First-principles data

formula & system & method & remark & result \\
\hline
O vacancy with added H near the interface of amorphous SiO₂ on monolayer MoS₂ & 1.8 Å deep in a-SiO₂, measured from interface 1 & TASK & one site in one model; one charge is only metastable; the passivant doesn't stay bonded at the defect; includes a wider rearrangement of the stack; an unsure charge correction; the same calculation in HSE06 missed its lab check & transition level above valence band of monolayer MoS2 (+3/+1) -1.57 eV \\
vacant O site near the amorphous Al₂O₃/monolayer MoS₂ interface & 1.5 Å deep in a-Al₂O₃, measured from interface 1 & r²SCAN+rVV10 & one site in one model; one charge is only metastable; the same calculation in HSE06 missed its lab check & transition level above valence band of monolayer MoS2 (+1/0) 1.94 eV \\